| crystal | symmetry | theory | result |
|---|---|---|---|
| NbMoO4Cl3 | P1 | r²SCAN+D4 | net magnetic moment μ 0.0 μ_B/atom |
| monoclinic WIr2 | Cm | DFT (LDA) | density 22.12 g/cc; total DOS at the Fermi energy 0.55 per eV per atom |